Computed values

| crystal | case | functional | remark | atoms-in-molecules (AIM) charge on Hf in the ground state [e] | QTAIM charge of Hf in the presence of the core hole, including the hole's charge [e] |
|---|---|---|---|---|---|
| hydroxylated monoclinic HfO2(-111) surface (2.3 terminal OH/nm², 2.3 bridging OH/nm²) | surface Hf atom (bonded to 6 O, and to Cl of the adsorbate; 1.7 Å below the adsorbate-free surface's top heavy atom) beside reacted SiH3Cl (split into SiH3 (on Hf and O) and Cl (on Hf)), adsorbed at an areal density of 0.76/nm² | r2SCAN on r2SCAN+rVV10 geometries | other products may be lower | 2.65 | 2.77 |